Computed values

compound, case, theory, remark, "E_vac(modified) − E_vac(unmodified), each relative to the potential deep in the slab [eV]"
"AlN(10-10), with one OH on each top Al and one H on each top N, after replacing 4.3 OH per nm² by Cl", 0.93 nm² cell, HSE06//r2SCAN+rVV10, the starting surface has a lower form, 1.16